| crystal | symmetry | system | method | remark | result |
|---|---|---|---|---|---|
| reaction 1/2 [RhCl(PF3)2]2(g) + 1/2 chd(g) → Rh(s) + 1/2 C6H6(g) + 2 PF3(g) + HCl(g) | - | chd: 1,3-cyclohexadiene | ωB97M(2) with measured sublimation enthalpies | the same calculation in ωB97M-V missed its lab check | reaction enthalpy at 298 K 1.05 eV |
| amorphous oxide of In and Zn in the atomic ratio 1:3 | - | O atom (bonded to 1 In and 3 Zn at 1.92 to 2.13 Å), defect-free quenched configuration #6 | LAK on r2SCAN geometries | such values missed their lab check; a learned potential made the glass; the sign means little, as η is near 1 | quadrupole coupling C_Q of ¹⁷O 1.84 MHz |
| the first transition state in the aqueous cleavage of the Zr-O bond of Zr(OH)F2-OZr(OH)3 (a cluster model of ZrO2) by H3PO4 | - | 3 further explicit waters, etchant at 1 mol/L, a path on which the metal first binds the new group; at this point: Zr-O forms | B3LYP-D4/C-PCM | - | Zr-O distance (bond to the leaving group) 1.954 Å; magnitude of the imaginary frequency 57 cm-1; Zr-O distance (forming bond) 3.248 Å; angle between the forming bond and the bond to the leaving group 70 degrees |
| the aqueous cleavage of the Al-Sb bond of Al(OH)2(H2O)-SbH2 (a cluster model of AlSb) by acid hydrolysis with H3O⁺ | - | 3 further explicit waters, etchant at 1 mol/L, hydrolysis | LC-ωPBE-D3(BJ)/SMD//B3LYP-D4 | this method missed its lab check; the change with temperature is unreliable; the metal has fewer neighbors than in many solids, so may react far more easily than its film; the metal may hold too few waters; ωB97M-V's barriers on metals are below measured ones | log10 of the Eyring rate per bond in s⁻¹ (80 °C, 1 mol/L of etchant) 7.2; log10 of the Eyring rate per bond in s⁻¹ (160 °C, 1 mol/L of etchant) 6.3 |
| the aqueous conversion of [Fe(C2O4)2(H2O)2]²⁻ (octahedral, quintet, ligand bound by 4 carboxyl O) to [Fe(C2O4)2(H2O)3]²⁻ (octahedral, quintet, ligand bound by 3 carboxyl O) | - | balanced by liquid water; ligand, in any protonation state: oxalate | ωB97M-V/SMD//B3LYP-D4 with no outer waters | not checked against measurements | standard Gibbs energy change at 25 °C 32.7 kJ/mol |
| TiO<sub>2</sub>/HfO<sub>2</sub> superlattice (rutile phase, (101) stacking) | - | repeated bilayer of 1 and 3 cation planes, free of stress, monoclinic space group Pc | DFT (LDA) | not checked against measurements | theoretical band gap 2.57 eV |
| Ta substituting for Cu at the (211) twin boundary in θ-CuAl2 | - | 2.71 solute atoms per nm² | DFT-r2SCAN | may include another fault beside the boundary; a lower, rearranged form isn't counted; the solute changed the boundary's structure | shortest Ta-Al distance 2.46 Å; shortest Ta-Cu distance 2.54 Å; expansion normal to the boundary, relative to the clean one 0.06 Å |
| gaseous VBr4 | - | name: vanadium tetrabromide | binary-encounter-Bethe (BEB) theory on G0W0 levels//ωB97X-D3(BJ) | not checked against measurements | peak total electron-impact ionization cross section 20.1 Å²; electron energy at the peak of the ionization cross section 64 eV |
| mono-H-terminated diamond(111) (one H per top C) | - | etch step (*C)3CH + OH(g) → (*C)3C• + H2O(g) (OH• taking H), 0.88 nm² slab cell | rev-vdW-DF2//r2SCAN+rVV10 | not checked against measurements | reaction energy (from the separated reactants to the separated products) -0.97 eV; reaction energy (from the separated reactants to the adsorbed products, before desorption) -1.29 eV; desorption energy of the gaseous product 0.32 eV |
| substitutional C on an Hf site near the amorphous HfO<sub>2</sub>/amorphous SiO<sub>2</sub> interface | - | interface 2, depth 0.1 Å into a-SiO<sub>2</sub>, 7 oxygen neighbors | DFT-HSE06 | one site in one model; includes a wider rearrangement of the stack; not converged with the cell's size; this method missed its lab check; includes rebonding | mass-weighted displacement ΔQ between the charge states (-2/-4) 29.6 amu^½ Å |
| Co diffusion along the coincidence interface of Cu(111) with Ta-terminated trigonal Ta2N(0001) | - | domain-matched at 13:9 surface unit cells, 13.9° twist, Ta<sub>2</sub>N carrying strains of -1.2% and -1.2% | DFT-PBEsol | the same calculation in r2SCAN missed its lab check; an idealized interface | segregation energy from its most stable site in bulk Cu (negative if bound) -0.43 eV |
| Ge(110):H (1 H per top Ge) | - | etch step (*Ge)(*GeH)2Ge• + Br2(g) → (*Ge)(*GeH)2GeBr + Br(g) (the dangling bond taking Br from Br2), A<sub>cell</sub> = 1.36 nm² | r2SCAN+rVV10 | - | change in the cell's outward dipole (after the step, with any gaseous product gone, from the surface before the step) -0.16 e Å |
| β-Si3N4(0001) with 6.0 NH2 and 6.0 NH per nm² | - | reaction N-H* + SiMe2(OMe)2 → N-SiMe2(OMe)* + MeOH (first ligand exchange), 1.50 nm² cell | r2SCAN+rVV10 | this method missed its lab check on barriers; a higher saddle may lie on the way | activation barrier (from the adsorbed state) 1.18 eV; transition-state energy (relative to the separated reactants) 0.59 eV; reverse barrier (from the adsorbed products) 0.94 eV; overall barrier (largest rise from any state to a later one, desorption included) 1.18 eV |
| isolated system of one neutral lutetium atom and one neutral lead atom | - | zero of energy at infinitely separated atoms, lowest electronic state obtained | scalar-relativistic LDA | not checked against measurements | interaction energy (0.45 Å apart) 7692.4 eV; interaction energy (0.5 Å apart) 5390.8 eV; interaction energy (0.6 Å apart) 2751.2 eV; interaction energy (0.7 Å apart) 1519.2 eV; interaction energy (0.8 Å apart) 877.5 eV; interaction energy (0.9 Å apart) 525.4 eV |
| ordered Hf<sub>0.5</sub>Zr<sub>0.5</sub>O<sub>2</sub> | Pc, #7 | pair made of Zr-site Al and O-site F, polar orthorhombic phase, Hf and Zr in alternate (001) planes, charge -2, on the O site with 2 Zr at 2.04 to 2.16 Å and 1 Hf at 2.13 Å, atom: Zr with 6 O at 2.07 to 2.51 Å and 1 F at 2.47 Å, 2.5 Å from the defect | HSE06 ΔSCF on r2SCAN geometries | such values missed their lab check, which had only other elements | core-level Zr 3d binding-energy shift (relative to the perfect crystal) -2.66 eV |
| O interstitial in an amorphous In-Ga mixed oxide (In:Ga = 3:1 by moles of metal) | - | site hosting a peroxide anion at net defect charge 0, cation–O distances 2.07 Å (Ga), 2.25 and 2.61 Å (both In) for one atom, 2.05 and 2.19 Å (both In) for the other | DFT-HSE06 | a learned potential made the glass; not checked against measurements, and a related check on crystals missed; a single hole may be bound too weakly; one site in one model; includes a lasting rearrangement of the glass; a lower form of another sort isn't counted | effective correlation energy U -0.50 eV |
| clean (0001) surface of hexagonal La<sub>2</sub>O<sub>3</sub> | - | F atom (bonded to 4 La of the surface) of reacted MoF6 (split into F5MoO (with O from the slab, on La) and F (on La)), adsorbate coverage of 0.83 per nm² | r2SCAN on r2SCAN+rVV10 geometries | other products may be lower | Bader charge of F (ground state) -0.82 e |
| clean W(100) | - | one impact of a neutral 25 eV He atom, perpendicular impact on a slab at 0 K, lateral offsets of 1.45 Å from an uppermost W and 1.35 Å from W lying 1.5 Å below the top, depth positive below the highest host atom | r2SCAN molecular dynamics | one trajectory, not a mean | distance from the projectile to its nearest atom (at 0.4 fs) 3.49 Å; distance from the projectile to its nearest atom (at 2.2 fs) 2.91 Å; distance from the projectile to its nearest atom (at 4.1 fs) 2.37 Å; distance from the projectile to its nearest atom (at 6 fs) 1.89 Å; distance from the projectile to its nearest atom (at 8 fs) 1.56 Å; distance from the projectile to its nearest atom (at 10 fs) 1.51 Å |
| transition structure for formation of TaHI<sub>4</sub> and SiI(CH<sub>3</sub>)<sub>3</sub> via gas-phase ligand exchange of TaI<sub>5</sub> with SiH(CH<sub>3</sub>)<sub>3</sub> | - | singlet pathway | ωB97X-D3(BJ) | - | Si-I distance (forming bond) 2.71 Å; Si-I Mayer bond order (forming bond) 0.64 |
| fluorinated m-HfO<sub>2</sub>(-111) at a coverage of 18.3 F atoms nm⁻² | - | F atom (bonded to Si; one of 3 alike) of intact adsorbed SiF4, adsorbate coverage of 0.76 per nm² | r2SCAN ΔSCF on r2SCAN+rVV10 geometries | not checked against measurements; the surface is metastable, as it has a lower form | core-level F 1s binding-energy shift (relative to F bonded to Si in gaseous SiF4) -0.43 eV; initial-state part of the F 1s shift (relative to F bonded to Si in gaseous SiF4) 0.56 eV; final-state (screening) part of the F 1s shift (relative to F bonded to Si in gaseous SiF4) -0.99 eV |
| amorphous In-Ga-Zn oxide (In:Ga:Zn = 2:1:2) | - | H atom (neighbours Ga at 1.62 Å (which has 3 O), Zn at 1.77 Å (3 O); nearest O at 2.79 and 2.83 Å) at an O vacancy holding one H (charge +1; as H on metal; the missing O was bonded to 1 In, 1 Ga and 1 Zn; nearest metals Ga at 1.9 Å, Zn at 2.2 Å, Zn at 2.7 Å, In at 3.0 Å and Ga at 3.7 Å) | HSE06 on r2SCAN geometries | such values missed their lab check, which had only other elements; a learned potential made the glass | quadrupole coupling C_Q of ²H 0.080 MHz; field-gradient asymmetry η 0.23 |
| step SiH<sub>2</sub>I<sub>2</sub>* → SiHI<sub>2</sub>* + H* on Cl-precovered CsCl-type RuSi(110) (Ru/Si termination, 7.2 Cl nm⁻²) | - | slab cell with a surface area of 0.97 nm² | harmonic transition-state theory on r2SCAN+rVV10//rev-vdW-DF2 | the same calculation in rev-vdW-DF2 missed its lab check on clean surfaces' barriers; the surface itself rearranges; the layer rearranges into a higher form than its reference, and a lower one may exist; any barrier to entering the layer is left out | log10 of the reaction probability per collision from the gas (300 °C, if the layer doesn't block it) -6.1 |
| Ti2CN | I41/amd | Ni migration by the vacancy mechanism, an ordered alloy, on Ti's site, paired with a vacancy of Ti | DFT-r2SCAN | this method missed its lab check | activation energy of diffusion at a fixed vacancy concentration 3.48 eV |
| heteroepitaxial Si<sub>0.5</sub>Ge<sub>0.5</sub> on Si(001) constrained to the substrate's in-plane lattice constant | - | Ge atom (bonded to 3 Si at 2.40 to 2.66 Å and 1 Ge at 2.45 Å; 2.1 Å from the defect's centre; 6.6 Å into the Si0.5Ge0.5 from the interface) at a Ge vacancy (charge -2; 7.8 Å into the Si0.5Ge0.5 from the interface) in a stack | r2SCAN ΔSCF on HSE06 geometries | atoms' shifts narrowly missed their lab check; one small model of the interface | core-level Ge 2p binding-energy shift (relative to the mean line inside the Si0.5Ge0.5 without the defect) -0.86 eV |
| the transition state for diffusion of O into the Al/Co-terminated CoAl(110) surface | - | the most weakly bound atom of an adsorbed layer of 4.4 O atoms/nm² (3 per cell), with the others left on the surface, between its most stable site up to 2.15 Å deep and that 2.15 to 4.3 Å deep | rev-vdW-DF2 | - | height of O above the clean surface's top atoms -1.99 Å; distance from O to the nearest Co 1.84 Å; distance from O to the nearest Al 1.96 Å; distance from O to the nearest other O of the layer 3.45 Å; Bader charge of O -1.59 e |
| monoclinic gallium sesquioxide | - | Fe interstitial, q = +3, 5 unpaired spins, phonon–free-carrier scattering neglected, defect density 1×10²⁰ cm⁻³, b < c < a | r2SCAN + T-matrix and Boltzmann transport | this method missed its lab check on dopants that give free carriers; the defect's scattering is probably a little low; leaves out scattering by the defect's spin or reorientation | lattice thermal conductivity at 300 K (along a) 9.64 W/(m K); lattice thermal conductivity at 300 K (along b) 14.0 W/(m K); lattice thermal conductivity at 300 K (perpendicular to a and b) 12.3 W/(m K) |
| •Si≡O3 defect near the interface of SiO<sub>2</sub> on Si-strained Si<sub>0.5</sub>Ge<sub>0.5</sub>(001) | - | 3.6 Å into the amorphous SiO2 from interface 2, total charge 0, reaction: Si-Cl + H2O → Si-OH + HCl | HISS | one path at one site in one model; the reactants have a lower arrangement; not checked against measurements | energy of the initial state relative to the neutral passivated site alone and H2O in the gas 0.01 eV |
| O-doped AlSb (F-43m, 2.7×10²⁰ cm⁻³, 1.56% of Sb sites substituted) | - | periodic array of neutral dopants, undoped r2SCAN+rVV10 lattice, site symmetry 3m, no SOC | TASK on r2SCAN geometries | not checked against measurements | theoretical mean energy of the lowest majority-spin impurity band in the gap (above the valence band edge) 0.38 eV; theoretical bottom of the lowest majority-spin impurity band in the gap (above the valence band edge) 0.23 eV; theoretical top of the lowest majority-spin impurity band in the gap (above the valence band edge) 0.42 eV; filling of the lowest majority-spin impurity band in the gap 100 %; share on O of the lowest majority-spin impurity band in the gap 6 %; share on O's neighbors of the lowest majority-spin impurity band in the gap 26 % |
| O diffusion along the coincidence interface of Ir(111) with Al-terminated α-Al<sub>2</sub>O<sub>3</sub>(0001) | - | domain-matched at 3:1 surface unit cells, 30° twist, Al<sub>2</sub>O<sub>3</sub> carrying strains of -1.1% and -1.1% | DFT-PBEsol | the same calculation in r2SCAN missed its lab check; an idealized interface; the cell's two interfaces act on each other across the thin layer | energy of the substitutional O above the most stable state of O there 0.20 eV; energy of the interstitial O above the most stable state of O there 0.00 eV |
| (100)-oriented Si<sub>0.5</sub>Ge<sub>0.5</sub> with a 2×1 surface whose dimer atoms each carry one H | - | etch step (*Ge)(*Si)(*SiH)GeF + HF(g) + H2O(g) → (*Si)(*SiH)GeF2 + *GeH + H2O(g) (HF breaking the Ge-Ge back bond, with H2O as the proton's relay), reactive Ge (initial bond lengths to F, Si, Si, Ge of 1.77, 2.40, 2.47, 2.44 Å), scission of the 2.44 Å bond, 1.22 nm² supercell | transition-state theory on RPBE//r2SCAN+rVV10 | r2SCAN+rVV10 missed its lab check on barriers; one random arrangement of the alloy | log10 of the rate constant of crossing the barrier in s⁻¹ (from the adsorbed state, 25 °C) -17.0; log10 of the rate constant of crossing the barrier in s⁻¹ (from the adsorbed state, 250 °C) -4.9; log10 of the rate constant of crossing the barrier in s⁻¹ (from the adsorbed state, 600 °C) 1.6 |
| amorphous In-Ga-Zn oxide (In:Ga:Zn = 2:3:1) | - | Zn atom (bonded to 4 O; 3.79 Å from the defect) at an O vacancy (charge 0; the missing O was bonded to 2 In and 2 Ga; nearest metals Ga at 1.7 Å, In at 1.9 Å, Ga at 2.6 Å, In at 2.7 Å and Ga at 3.6 Å) | DFT-r2SCAN | such values missed their lab check; a learned potential made the glass | quadrupole coupling C_Q of ⁶⁷Zn 21.0 MHz; field-gradient asymmetry η 0.71 |
| non-crystalline In–Ga–Zn oxide with [In]:[Ga]:[Zn] = 3:1:1 | - | Ga atom (with a share of the trapped electrons; neighbours O at 1.86, 1.93 and 1.93 Å; nearest metal Ga at 2.45 Å; 2.62 Å from the defect) at interstitial H (charge -1; as a hydroxyl; nearest metals Zn at 2.5 Å, In at 2.6 Å, In at 2.6 Å, Ga at 2.6 Å and In at 2.9 Å) | LAK on r2SCAN geometries | such values missed their lab check; a learned potential made the glass; metals trap two of the electrons, and in HSE06 such forms are almost never as stable as charge +1; includes a lasting rearrangement of the glass | quadrupole coupling C_Q of ⁷¹Ga -35.3 MHz; field-gradient asymmetry η 0.31 |